{"compound": "BiIr2O6 (bismuth iridium oxide)", "space_group": "P-31m", "method": "hybrid DFT (HSE06)", "computed minimum vertical gap between the valence and conduction bands [eV]": 0.81}